DFT-PBEsol run on trigonal Ga2InSb2As (space group P3m1), at 6 gigapascals (remark: doubtful: the gap is so narrow that the bands may be inverted) finished: effective mass of electrons = 0.03 mₑ
PBE+D3 run on trigonal BiSrSbO6 (space group P312), at 15 gigapascals finished: effective mass of electrons = 0.39 mₑ
PBE+D3(BJ) run on trigonal AlGa2AsSb2 (space group P3m1) (remark: doubtful: the gap is so narrow that the bands may be inverted) finished: effective mass of electrons = 0.05 mₑ
DFT (LDA) run on rhombohedral Tl5Cl9 (space group R-3c), at 6 gigapascals finished: effective mass of electrons = 0.30 mₑ
PBE+D3(BJ) run on trigonal ordered MoSe0.5Te1.5 (space group P3m1), -1.5% (0001) biaxial strain finished: effective mass of electrons = 0.43 mₑ
DFT (LDA) run on orthorhombic ZnSn7O8 (space group Pmm2) finished: effective mass of electrons = 0.38 mₑ
RPBE run on cubic SnZrBa2O6 (space group Fm-3m), +0.75% strain applied along the [111] axis finished: effective mass of electrons = 0.45 mₑ
GLLB-SC run on W3S4Se2, 2D sheet finished: effective mass of electrons = 0.31 mₑ
LAK run on In5P4As (space group R3m), +2.25% shear strain between [0001] and [1-100] finished: effective mass of electrons = 0.08 mₑ
DFT-r2SCAN run on trigonal BiGe2GaSe5 (space group P3m1) (remark: doubtful: the gap is so narrow that the bands may be inverted) finished: effective mass of electrons = 0.23 mₑ
LAK run on TlAg3Se2 (space group C2/m) finished: effective mass of electrons = 0.39 mₑ
DFT-PBE run on ordered Mo0.25W0.75S2, 2D sheet finished: effective mass of electrons = 0.40 mₑ